DFT results

lithium borocarbide in P6_3/mmc, #194 by DFT-r2SCAN → incompressibility 159 GPa
SrPdCu intermetallic in Imma, #74 by DFT-r2SCAN → incompressibility 75 GPa
yttrium zirconium nitride (Y8ZrN6) in R-3, #148 by DFT-r2SCAN → incompressibility 108 GPa
LiZr3Te6 in P-3m1 by r²SCAN+rVV10 → incompressibility 33 GPa